Simulation summary

Si(111), with one OH on each top Si atom, band of the Si-O stretch of OH bonded to Si (mixed with the motion of the slab's own bonds; the lower in wavenumber of 2 such; 7 modes per cell) at the reacting site before the step O-H* + HfCl4 → O-HfCl3* + HCl, 1.2 nm² cell; GGA-PBEsol (remark: not checked against measurements; an idealized termination; rough, from few k-points); sum of the two in-plane components of the infrared intensity per cell 0.6 km/mol
the gas-phase dissociative ionization e⁻ + ScCl2(NHtBu) → ScCl(NHtBu)⁺ + Cl + 2 e⁻; B2GP-PLYP-D3(BJ)//ωB97X-D3(BJ) (remark: not checked against measurements); thermochemical threshold Eth(0 K) 11.11 eV